At the DFT-PBEsol level, NiAl6 [Cmcm, #63] shows a ρ_calc of 3.454 g cm⁻³, a mean NN distance of 2.504 angstrom, a unit-cell parameter a of 7.491 angstrom, a b-axis length of 6.329 angstrom, a c lattice constant of 8.948 angstrom and an average nearest-neighbor distance at the 10-coordinate Ni site of 2.557 angstrom. According to DFT-PBEsol, Li2NbVO6 [R3, #146] has a ρ_calc of 4.092 g cm⁻³, a mean NN distance of 1.854 angstrom, a unit-cell parameter a of 5.038 angstrom, a c lattice constant of 14.05 angstrom and an average nearest-neighbor distance at the 6-coordinate V site of 1.904 angstrom. At the DFT-PBEsol level, rutile GeO2 (initial symmetry Pnnm) shows a ρ_calc of 6.143 g cm⁻³, a mean NN distance of 1.885 angstrom, a unit-cell parameter a of 4.426 angstrom, a c lattice constant of 2.887 angstrom and a shortest interatomic distance involving Ge of 1.885 angstrom. Measurements on it find a density of 6.2777 g/cm³ (rutile, 298 K, X-ray density) and a = 4.396, c = 2.863 Å (tetragonal). According to rev-vdW-DF2, AlB3N3As [Imm2, #44] has a ρ_calc of 3.084 g cm⁻³, a mean NN distance of 1.566 angstrom, a unit-cell parameter a of 5.778 angstrom, a b-axis length of 6.496 angstrom, a c lattice constant of 5.059 angstrom and an average nearest-neighbor distance at the 3-coordinate As site of 1.961 angstrom. At the DFT-PBEsol level, hcp Li [P63/mmc, #194] shows a ρ_calc of 0.570 g cm⁻³, a mean NN distance of 3.057 angstrom, a unit-cell parameter a of 3.060 angstrom, a c lattice constant of 4.990 angstrom and a shortest interatomic distance involving Li of 3.057 angstrom. In experiments on Li (P63/mmc), the density is 0.544 g/cm³ (hcp, 78 K, X-ray diffraction) and a = 3.103 Å (hcp, 78 K, X-ray diffraction). According to DFT (r2SCAN), Al5NP3As [Imm2, #44] has a ρ_calc of 2.860 g cm⁻³, a mean NN distance of 2.260 angstrom, a unit-cell parameter a of 3.763 angstrom, a b-axis length of 3.763 angstrom, a c lattice constant of 25.98 angstrom and an average nearest-neighbor distance at the 4-coordinate Al site of 2.296 angstrom. At the DFT-PBEsol level, MnCo3 [P-6m2, #187] (remark: doubtful) shows a ρ_calc of 9.509 g cm⁻³, a mean NN distance of 2.400 angstrom, a unit-cell parameter a of 2.446 angstrom, a c lattice constant of 7.810 angstrom and an average nearest-neighbor distance at the 12-coordinate Co site of 2.431 angstrom. According to DFT-PBEsol, HfNb2O6 [I4/mmm, #139] has a ρ_calc of 8.294 g cm⁻³, a mean NN distance of 2.148 angstrom, a unit-cell parameter a of 3.525 angstrom, a c lattice constant of 14.83 angstrom and an average nearest-neighbor distance at the 8-coordinate Nb site of 2.147 angstrom. At the DFT-PBEsol level, MgHgZnS3 [P3m1] shows a ρ_calc of 5.960 g cm⁻³, a mean NN distance of 2.583 angstrom, a unit-cell parameter a of 3.694 angstrom, a c lattice constant of 9.113 angstrom and an average nearest-neighbor distance at the 6-coordinate Hg site of 2.722 angstrom. According to DFT-PBEsol, LiInPI [R3m] has a ρ_calc of 4.763 g cm⁻³, a mean NN distance of 2.699 angstrom, a unit-cell parameter a of 4.058 angstrom, a c lattice constant of 20.51 angstrom and an average nearest-neighbor distance at the 6-coordinate Li site of 2.894 angstrom. According to DFT-PBEsol, Sn2CdSeTe2 [P3m1] has a ρ_calc of 6.732 g cm⁻³, a mean NN distance of 3.002 angstrom, a unit-cell parameter a of 4.321 angstrom, a c lattice constant of 10.43 angstrom and an average nearest-neighbor distance at the 6-coordinate Cd site of 2.952 angstrom. According to DFT (r2SCAN), SrCl2 [Pnnm] has a ρ_calc of 2.666 g cm⁻³, a mean NN distance of 2.897 angstrom, a unit-cell parameter a of 6.607 angstrom, a b-axis length of 6.681 angstrom, a c lattice constant of 4.473 angstrom and an average nearest-neighbor distance at the 6-coordinate Sr site of 2.903 angstrom. Experimentally, SrCl2 (Fm-3m) has a density of 3.094 g/cm³. According to DFT-PBEsol, Pb2BiNbO6 [P4/mmm, #123] has a ρ_calc of 8.987 g cm⁻³, a mean NN distance of 2.225 angstrom, a unit-cell parameter a of 4.222 angstrom, a c lattice constant of 8.418 angstrom and an average nearest-neighbor distance at the 2-coordinate Nb site of 1.914 angstrom. According to DFT-PBEsol, wurtzite InAs [P63mc, #186] (remark: doubtful) has a ρ_calc of 5.616 g cm⁻³. Measurements on InAs (phase not stated) find a density of 5.67 g/cm³ (single crystal, 4 K). According to DFT-PBE, RhMoAl2 [P4/mmm, #123] has a ρ_calc of 7.272 g cm⁻³, a mean NN distance of 2.660 angstrom, a unit-cell parameter a of 4.453 angstrom, a c lattice constant of 2.911 angstrom and an average nearest-neighbor distance at the 8-coordinate Mo site of 2.660 angstrom. At the DFT-PBEsol level, ZrSiC2 [P3m1] shows a ρ_calc of 4.529 g cm⁻³, a mean NN distance of 1.981 angstrom, a unit-cell parameter a of 3.292 angstrom, a c lattice constant of 16.80 angstrom and an average nearest-neighbor distance at the 4-coordinate Zr site of 2.139 angstrom.